Simulation summary

gaseous InClBr2, name: dibromochloroindium by binary-encounter-Bethe (BEB) theory on G0W0 levels//ωB97X-D3(BJ) (remark: not checked against measurements) => total ionisation cross section σ_ion for 12 eV electrons 0.395 Å², total ionisation cross section σ_ion for 15 eV electrons 2.91 Å², total ionisation cross section σ_ion for 20 eV electrons 6.81 Å², total ionisation cross section σ_ion for 30 eV electrons 11.4 Å², total ionisation cross section σ_ion for 50 eV electrons 14.9 Å², total ionisation cross section σ_ion for 70 eV electrons 15.3 Å²
gaseous GeO, name: germanium monoxide by binary-encounter-Bethe (BEB) theory on G0W0 levels//ωB97X-D3(BJ) (remark: not checked against measurements) => total ionisation cross section σ_ion for 12 eV electrons 0.177 Å², total ionisation cross section σ_ion for 15 eV electrons 0.906 Å², total ionisation cross section σ_ion for 20 eV electrons 2.10 Å², total ionisation cross section σ_ion for 30 eV electrons 3.63 Å², total ionisation cross section σ_ion for 50 eV electrons 4.83 Å², total ionisation cross section σ_ion for 70 eV electrons 5.08 Å²
gaseous ZrCl4(OH2), name: aquatetrachlorozirconium by binary-encounter-Bethe (BEB) theory on G0W0 levels//ωB97X-D3(BJ) (remark: not checked against measurements) => total ionisation cross section σ_ion for 12 eV electrons 0.136 Å², total ionisation cross section σ_ion for 15 eV electrons 2.90 Å², total ionisation cross section σ_ion for 20 eV electrons 7.88 Å², total ionisation cross section σ_ion for 30 eV electrons 14.3 Å², total ionisation cross section σ_ion for 50 eV electrons 19.4 Å², total ionisation cross section σ_ion for 70 eV electrons 20.3 Å²
gaseous (SiMe2OMe)2O, name: 1,3-dimethoxytetramethyldisiloxane by binary-encounter-Bethe (BEB) theory on G0W0 levels//ωB97X-D3(BJ) (remark: not checked against measurements) => total ionisation cross section σ_ion for 12 eV electrons 0.534 Å², total ionisation cross section σ_ion for 15 eV electrons 2.97 Å², total ionisation cross section σ_ion for 20 eV electrons 9.65 Å², total ionisation cross section σ_ion for 30 eV electrons 19.5 Å², total ionisation cross section σ_ion for 50 eV electrons 27.8 Å², total ionisation cross section σ_ion for 70 eV electrons 29.7 Å²
gaseous HfCl3(OiPr), name: trichloro(isopropoxo)hafnium by binary-encounter-Bethe (BEB) theory on G0W0 levels//ωB97X-D3(BJ) (remark: not checked against measurements) => total ionisation cross section σ_ion for 12 eV electrons 0.142 Å², total ionisation cross section σ_ion for 15 eV electrons 2.83 Å², total ionisation cross section σ_ion for 20 eV electrons 8.55 Å², total ionisation cross section σ_ion for 30 eV electrons 16.4 Å², total ionisation cross section σ_ion for 50 eV electrons 22.7 Å², total ionisation cross section σ_ion for 70 eV electrons 24.1 Å²
gaseous AlCl3(NMe3), name: trichloro(trimethylamine)aluminium by binary-encounter-Bethe (BEB) theory on G0W0 levels//ωB97X-D3(BJ) (remark: not checked against measurements) => total ionisation cross section σ_ion for 12 eV electrons 0.354 Å², total ionisation cross section σ_ion for 15 eV electrons 3.00 Å², total ionisation cross section σ_ion for 20 eV electrons 8.54 Å², total ionisation cross section σ_ion for 30 eV electrons 16.4 Å², total ionisation cross section σ_ion for 50 eV electrons 22.6 Å², total ionisation cross section σ_ion for 70 eV electrons 23.7 Å²
gaseous CrOBr3, name: tribromooxochromium by binary-encounter-Bethe (BEB) theory on G0W0 levels//ωB97X-D3(BJ) (remark: not checked against measurements) => total ionisation cross section σ_ion for 12 eV electrons 0.563 Å², total ionisation cross section σ_ion for 15 eV electrons 3.10 Å², total ionisation cross section σ_ion for 20 eV electrons 7.27 Å², total ionisation cross section σ_ion for 30 eV electrons 12.4 Å², total ionisation cross section σ_ion for 50 eV electrons 16.3 Å², total ionisation cross section σ_ion for 70 eV electrons 16.9 Å²
gaseous YCl2I, name: dichloroiodoyttrium by binary-encounter-Bethe (BEB) theory on G0W0 levels//ωB97X-D3(BJ) (remark: not checked against measurements) => total ionisation cross section σ_ion for 12 eV electrons 0.913 Å², total ionisation cross section σ_ion for 15 eV electrons 4.03 Å², total ionisation cross section σ_ion for 20 eV electrons 8.31 Å², total ionisation cross section σ_ion for 30 eV electrons 13.2 Å², total ionisation cross section σ_ion for 50 eV electrons 16.4 Å², total ionisation cross section σ_ion for 70 eV electrons 16.6 Å²
gaseous W(iPr)F5, name: pentafluoro(isopropyl)tungsten by binary-encounter-Bethe (BEB) theory on G0W0 levels//ωB97X-D3(BJ) (remark: not checked against measurements) => total ionisation cross section σ_ion for 12 eV electrons 0.101 Å², total ionisation cross section σ_ion for 15 eV electrons 0.698 Å², total ionisation cross section σ_ion for 20 eV electrons 3.83 Å², total ionisation cross section σ_ion for 30 eV electrons 9.66 Å², total ionisation cross section σ_ion for 50 eV electrons 15.4 Å², total ionisation cross section σ_ion for 70 eV electrons 17.5 Å²
gaseous CoHF2, name: difluorohydridocobalt by binary-encounter-Bethe (BEB) theory on G0W0 levels//ωB97X-D3(BJ) (remark: not checked against measurements) => total ionisation cross section σ_ion for 12 eV electrons 0.00712 Å², total ionisation cross section σ_ion for 15 eV electrons 0.186 Å², total ionisation cross section σ_ion for 20 eV electrons 1.28 Å², total ionisation cross section σ_ion for 30 eV electrons 3.07 Å², total ionisation cross section σ_ion for 50 eV electrons 4.95 Å², total ionisation cross section σ_ion for 70 eV electrons 5.77 Å²
gaseous HfCl4(AsH3), name: (arsine)tetrachlorohafnium by binary-encounter-Bethe (BEB) theory on G0W0 levels//ωB97X-D3(BJ) (remark: not checked against measurements) => total ionisation cross section σ_ion for 12 eV electrons 0.311 Å², total ionisation cross section σ_ion for 15 eV electrons 3.39 Å², total ionisation cross section σ_ion for 20 eV electrons 9.38 Å², total ionisation cross section σ_ion for 30 eV electrons 16.9 Å², total ionisation cross section σ_ion for 50 eV electrons 22.2 Å², total ionisation cross section σ_ion for 70 eV electrons 22.9 Å²
gaseous FeBr2(CO), name: dibromo(carbonyl)iron by binary-encounter-Bethe (BEB) theory on G0W0 levels//ωB97X-D3(BJ) (remark: not checked against measurements) => total ionisation cross section σ_ion for 12 eV electrons 0.854 Å², total ionisation cross section σ_ion for 15 eV electrons 3.00 Å², total ionisation cross section σ_ion for 20 eV electrons 6.10 Å², total ionisation cross section σ_ion for 30 eV electrons 10.4 Å², total ionisation cross section σ_ion for 50 eV electrons 13.8 Å², total ionisation cross section σ_ion for 70 eV electrons 14.5 Å²
gaseous NiCl2(NHMe2), name: dichloro(dimethylamine)nickel by binary-encounter-Bethe (BEB) theory on G0W0 levels//ωB97X-D3(BJ) (remark: not checked against measurements) => total ionisation cross section σ_ion for 12 eV electrons 0.544 Å², total ionisation cross section σ_ion for 15 eV electrons 2.49 Å², total ionisation cross section σ_ion for 20 eV electrons 6.19 Å², total ionisation cross section σ_ion for 30 eV electrons 11.7 Å², total ionisation cross section σ_ion for 50 eV electrons 16.6 Å², total ionisation cross section σ_ion for 70 eV electrons 17.9 Å²
gaseous TiCl3(OSiH3), name: trichloro(siloxo)titanium by binary-encounter-Bethe (BEB) theory on G0W0 levels//ωB97X-D3(BJ) (remark: not checked against measurements) => total ionisation cross section σ_ion for 12 eV electrons 0.0789 Å², total ionisation cross section σ_ion for 15 eV electrons 2.30 Å², total ionisation cross section σ_ion for 20 eV electrons 7.01 Å², total ionisation cross section σ_ion for 30 eV electrons 13.2 Å², total ionisation cross section σ_ion for 50 eV electrons 18.1 Å², total ionisation cross section σ_ion for 70 eV electrons 19.0 Å²
gaseous GeCl3(hfac), name: trichloro(hexafluoroacetylacetonato)germane by binary-encounter-Bethe (BEB) theory on Hartree-Fock orbitals with an ωB97M-V threshold (remark: not checked against measurements) => total ionisation cross section σ_ion for 12 eV electrons 0.136 Å², total ionisation cross section σ_ion for 15 eV electrons 1.12 Å², total ionisation cross section σ_ion for 20 eV electrons 4.76 Å², total ionisation cross section σ_ion for 30 eV electrons 12.5 Å², total ionisation cross section σ_ion for 50 eV electrons 20.9 Å², total ionisation cross section σ_ion for 70 eV electrons 24.0 Å²
gaseous BH3(PH3), name: trihydrido(phosphine)boron by binary-encounter-Bethe (BEB) theory on G0W0 levels//ωB97X-D3(BJ) (remark: not checked against measurements) => total ionisation cross section σ_ion for 12 eV electrons 0.204 Å², total ionisation cross section σ_ion for 15 eV electrons 1.32 Å², total ionisation cross section σ_ion for 20 eV electrons 3.47 Å², total ionisation cross section σ_ion for 30 eV electrons 6.33 Å², total ionisation cross section σ_ion for 50 eV electrons 8.19 Å², total ionisation cross section σ_ion for 70 eV electrons 8.32 Å²
gaseous MnOF2, name: difluorooxomanganese by binary-encounter-Bethe (BEB) theory on G0W0 levels//ωB97X-D3(BJ) (remark: not checked against measurements) => total ionisation cross section σ_ion for 12 eV electrons 0.00465 Å², total ionisation cross section σ_ion for 15 eV electrons 0.156 Å², total ionisation cross section σ_ion for 20 eV electrons 1.32 Å², total ionisation cross section σ_ion for 30 eV electrons 3.38 Å², total ionisation cross section σ_ion for 50 eV electrons 5.60 Å², total ionisation cross section σ_ion for 70 eV electrons 6.55 Å²
gaseous MgCl(OH), name: chloro(hydroxo)magnesium by binary-encounter-Bethe (BEB) theory on Hartree-Fock orbitals with an ωB97M-V threshold (remark: not checked against measurements) => total ionisation cross section σ_ion for 12 eV electrons 0.121 Å²
gaseous GaH2Me, name: dihydrido(methyl)gallium by binary-encounter-Bethe (BEB) theory on G0W0 levels//ωB97X-D3(BJ) (remark: not checked against measurements) => total ionisation cross section σ_ion for 12 eV electrons 0.294 Å², total ionisation cross section σ_ion for 15 eV electrons 1.10 Å², total ionisation cross section σ_ion for 20 eV electrons 2.90 Å², total ionisation cross section σ_ion for 30 eV electrons 5.22 Å², total ionisation cross section σ_ion for 50 eV electrons 7.01 Å², total ionisation cross section σ_ion for 70 eV electrons 7.34 Å²
gaseous GeOF, name: fluorooxogermanium by binary-encounter-Bethe (BEB) theory on G0W0 levels//ωB97X-D3(BJ) (remark: not checked against measurements) => total ionisation cross section σ_ion for 12 eV electrons 0.0397 Å², total ionisation cross section σ_ion for 15 eV electrons 0.511 Å², total ionisation cross section σ_ion for 20 eV electrons 1.67 Å², total ionisation cross section σ_ion for 30 eV electrons 3.45 Å², total ionisation cross section σ_ion for 50 eV electrons 5.13 Å², total ionisation cross section σ_ion for 70 eV electrons 5.67 Å²
gaseous FeOF, name: fluorooxoiron by binary-encounter-Bethe (BEB) theory on G0W0 levels//ωB97X-D3(BJ) (remark: not checked against measurements; a ground state's spin is unsure) => total ionisation cross section σ_ion for 12 eV electrons 0.0319 Å², total ionisation cross section σ_ion for 15 eV electrons 0.508 Å², total ionisation cross section σ_ion for 20 eV electrons 1.68 Å², total ionisation cross section σ_ion for 30 eV electrons 3.46 Å², total ionisation cross section σ_ion for 50 eV electrons 5.28 Å², total ionisation cross section σ_ion for 70 eV electrons 6.00 Å²
gaseous ZnCl2(NMe3), name: dichloro(trimethylamine)zinc by binary-encounter-Bethe (BEB) theory on Hartree-Fock orbitals with an ωB97M-V threshold (remark: not checked against measurements) => total ionisation cross section σ_ion for 12 eV electrons 0.382 Å², total ionisation cross section σ_ion for 15 eV electrons 2.23 Å²